{"formula": "bare Ru(0001) versus amorphous HfO2 with 6.7 OH per nm²", "case": "initial uptake of tricarbonyl(trimethylenemethane)ruthenium after the inhibitor 3-hexyne (100 Pa; a layer with a one-molecule gap in each cell wherever it stays), precursor at 10 Pa", "xc": "transition-state theory on optB88-vdW//r²SCAN+rVV10 (no better than guessing on published processes)", "remark": "r2SCAN+rVV10 missed its lab check on sticking probabilities; first steps on ideal surfaces, not a film's selectivity; one patch of a glass that a learned potential made; the limits are for a further step that takes 1 s or no time; this approach missed its lab check on selectivity; uptake on Ru(0001) is rough", "lower limit of log10 of the uptake rate on Ru(0001) over that on HfO2 (150 °C)": -5.6, "lower limit of log10 of the uptake rate on Ru(0001) over that on HfO2 (250 °C)": -4.4, "lower limit of log10 of the uptake rate on Ru(0001) over that on HfO2 (350 °C)": -3.6, "upper limit of log10 of the uptake rate on Ru(0001) over that on HfO2 (150 °C)": -3.7, "upper limit of log10 of the uptake rate on Ru(0001) over that on HfO2 (250 °C)": -2.4, "upper limit of log10 of the uptake rate on Ru(0001) over that on HfO2 (350 °C)": -2.1}